Calculated properties

According to DLPNO-CCSD(T)/CBS//B3LYP-D4 plus ωB97M-V/SMD solvation, the aqueous cleavage of the Si-Si bond of SiH(SiH3)2-SiH3 (a cluster model of silicon) by F⁻ (no further explicit waters, etchant at 1 mol/L, associative path) (remark: this method missed its lab check; with so few waters the separated reactants lie too high, so the etchant seems too reactive) has a Gibbs free energy of the reactant complex relative to the separated reactants at 25 °C of 4.7 kJ/mol, a Gibbs energy of activation Δ‡G for TS1 measured from the isolated reactants (formation of the Si-F bond, 25 °C) of 7.4 kJ/mol, a ΔG of the adduct intermediate with respect to the separate reactants at 25 °C of -18.3 kJ/mol and a Gibbs free energy change from the separated reactants to the product complex at 25 °C of 30.5 kJ/mol.